DFT results

r2SCAN run on Nb5Ge3 (space group I4/mcm), (110) surface finished: surface energy per unit area = 2.28 J/m2